{"compound": "L12 Pt3Al", "method": "MVS", "N(E) within ~0.4 eV of EF [states/eV per atom]": 0.603}
{"compound": "Ta3Sn", "space_group": "Pm-3n", "system": "W incorporated on the Ta sublattice, substitution level 1/24", "method": "HISS", "N(E) within ~0.4 eV of EF [states/eV per atom]": 0.672}
{"compound": "Ru2AgCu3(0 1 0) surface", "space_group": "Amm2", "system": "thickness t = 3.8 Å", "method": "GGA-PBEsol", "mean distance to the closest neighbouring atom [angstrom]": 2.399, "film thickness t from the outermost nuclear positions [angstrom]": 2.891, "minimum nearest-neighbour distance [angstrom]": 2.131}
{"compound": "GeSi4C2", "space_group": "Cm", "method": "HSE", "N(E) within ~0.4 eV of EF [states/eV per atom]": 0.133}
{"compound": "Sc3ZrPd12", "space_group": "P4/mmm", "system": "neutral Pd vacancy (site 4 of 5), periodic cell with 32 atoms", "method": "r²SCAN", "avg. 1NN radial relaxation around the defect (+ outward, − inward) [angstrom]": -0.028, "maximum change in position of a host atom [angstrom]": 0.057}
{"compound": "Ni3Ge4", "space_group": "C2/m", "system": "(001) surface, 14.0 Å film", "method": "r²SCAN", "WF [eV]": 4.52}
{"compound": "OsTlOCl4", "system": "2D sheet", "method": "MVS", "N(E) within ~0.4 eV of EF [states/eV per atom]": 0.417}
{"compound": "Ta4ZnGaC2(11-20) surface", "space_group": "P-6m2", "system": "thickness t = 6.2 Å", "method": "r2SCAN+SOC", "N(E) within ~0.2 eV of EF [states/eV per atom]": 0.559}
{"compound": "SrScCuTe3", "space_group": "P21/m", "system": "(010) surface, 8.4 Å film", "method": "r2SCAN+rVV10", "computed direct gap Eg,dir [eV]": 1.492}
{"compound": "SrCaHgP2", "space_group": "Cmc21", "system": "neutral Ca-on-Sr antisite defect, supercell size: 30 atoms, reference: pure elements", "method": "HSE", "remark": "doubtful: it includes the strain energy of another functional's geometry", "E_f [eV]": 0.26}
{"compound": "TaS5", "space_group": "P21/m", "method": "HSE06+D3(BJ)", "remark": "doubtful: it includes the strain energy of another functional's geometry", "formation enthalpy [eV per atom]": -0.62}
{"compound": "hafnium disilicide(0001) surface", "space_group": "P6222", "system": "thickness t = 11.3 Å", "method": "r²SCAN", "WF [eV]": 3.51, "experiment": "HfSi2 (Cmcm): work function 4.51 eV (298 K)"}
{"compound": "diniobium pentoxide", "space_group": "P-1", "system": "Ru incorporated on the Nb sublattice, substitution level 1/8", "method": "SOGGA11", "net spin magnetization integrated over the cell [Bohr magnetons]": 2.998, "maximum site-projected spin moment [Bohr magnetons]": 1.702}
{"compound": "CuWO4", "space_group": "P21/c", "method": "HSE", "remark": "not the ground state", "minimum nearest-neighbour distance [angstrom]": 1.818}
{"compound": "Ti2Co2NiSi4", "space_group": "P-3m1", "system": "(11-20) surface, 3.8 Å film", "method": "HISS", "computed band-gap energy [eV]": 0.00}
{"compound": "Fe6Co4PdNi", "space_group": "P4mm", "method": "GGA-PBEsol", "single-crystal elastic constant C13 [GPa]": 204.3, "single-crystal elastic constant C33 [GPa]": 237.0, "single-crystal elastic constant C44 [GPa]": 129.3, "maximum site-projected spin moment [Bohr magnetons]": 2.855, "ν_VRH": 0.356}
{"compound": "MgSnSi2O7", "space_group": "C2", "system": "Ge incorporated on the Si sublattice, substitution level 1/6", "method": "PBEsol0", "computed widest DOS gap near the Fermi level EF [eV]": 5.913, "computed E_LUMO − E_HOMO [eV]": 5.913}
{"compound": "HfAu5(1 0 0) surface", "space_group": "C2/m", "system": "thickness t = 4.4 Å", "method": "HSE12s", "remark": "doubtful: it includes the strain energy of another functional's geometry", "surface energy [J/m^2]": 1.00}
{"compound": "Sc3Co2Pd", "space_group": "P4/mmm", "system": "Ni incorporated on the Co sublattice, substitution level 1/8", "method": "HSE", "N(E) within ~0.4 eV of EF [states/eV per atom]": 0.332, "spin polarisation of the electronic states near the Fermi level [%]": 42.24, "net spin magnetization integrated over the cell [Bohr magnetons]": 4.013, "maximum site-projected spin moment [Bohr magnetons]": 1.614}
{"compound": "Sc7CBr12", "space_group": "R3", "system": "Se incorporated on the Br sublattice (site 3 of 4), substitution level 1/24", "method": "HISS", "N(E) within ~0.4 eV of EF [states/eV per atom]": 0.183}
{"compound": "CaNi2Ga2", "space_group": "I4/mmm", "method": "PBEsol+DMFT", "largest screened d-shell local moment in the paramagnetic phase [Bohr magnetons]": 0.065, "maximum short-time (τ = 0) d-shell moment [Bohr magnetons]": 0.968}
{"compound": "Ag5Sn", "system": "(010)-oriented film, approximately 9 Å thick, {110} in cubic notation, with copper replacing the outermost silver", "method": "HSE", "N(E) within ~0.2 eV of EF [states/eV per atom]": 0.183}
{"compound": "La2Pd3Zn6", "space_group": "P-62m", "system": "(10-10) surface, 6.6 Å film", "method": "GGA-PBEsol", "WF [eV]": 3.49}
{"compound": "Ti3MoRh(0 0 1) surface", "space_group": "Cmcm", "system": "thickness t = 4.4 Å", "method": "r2SCAN+SOC", "WF [eV]": 4.29}
{"compound": "Ba2Cu2O3(1 0 0) surface", "space_group": "C2/m", "system": "thickness t = 12.9 Å", "method": "r²SCAN", "surface energy [J/m^2]": 0.55}
{"compound": "Al6PAs3Sb2", "space_group": "Pm", "system": "Sn incorporated on the Al sublattice (site 2 of 6), Sn doping level: 8.33%", "method": "r²SCAN", "a-axis lattice constant [angstrom]": 7.124, "lattice constant b [angstrom]": 4.173, "c [angstrom]": 10.10, "mean distance between the dopant and its 4 nearest neighbours [angstrom]": 2.676, "relative change in volume per atom [%]": 2.018}
{"compound": "rutile vanadium(IV) oxide", "method": "LDA", "computed band-gap energy [eV]": 0.00, "experiment": "VO2 (phase not stated): band gap 0.6 eV (approximate value)"}
{"compound": "L12 Pt3In", "space_group": "Pm-3m", "method": "r²SCAN", "N(E) within ~0.4 eV of EF [states/eV per atom]": 0.677}
{"compound": "Cs2K2ZnBi2", "space_group": "R-3m", "method": "TPSSh", "computed band-gap energy [eV]": 1.12}
{"compound": "WRh2Cu(1 0 0) surface", "space_group": "I4/mmm", "system": "thickness t = 5.8 Å", "method": "WC", "remark": "doubtful: it includes the strain energy of another functional's geometry", "surface energy [J/m^2]": 3.11}
{"compound": "Ga3Al2P5(0 1 0) surface", "space_group": "Imm2", "system": "thickness t = 9.6 Å", "method": "TPSS", "electron affinity χ [eV]": 4.51}
{"compound": "Nb5Se4(0 0 1) surface", "space_group": "I4/m", "system": "thickness t = 5.1 Å", "method": "PET-MAD-S 1.6 (machine-learned potential)", "surface energy [J/m^2]": 1.28}